DFT results

compound & case & theory & remark & isotropic hyperfine constant a of yttrium-89 [MHz] & ⁸⁹Y dipolar hyperfine coupling constant T (A∥ = A_iso + 2T) [MHz] \\
\hline
bixbyite yttrium oxide & calcium replacing yttrium paired with an interstitial hydrogen atom, charge -1, spin 1/2, on the Y site with 6 O at a mean 2.28 Å, about C1 symmetry, nucleus: Y with 6 O at 2.24 to 2.33 Å and 1 H at 2.32 Å, 2.32 Å from the atom with the most spin & DD-PBE0 on HSE06 geometries & this charge is never the stable one; the isotropic part lacks core polarization & 9.75 & -0.36 \\